DFT results

- AgCuGa2 (Pmm2): PET-OMAD-S (machine-learned potential) lowest optical phonon at the zone centre (negative if imaginary) 31.87 cm⁻¹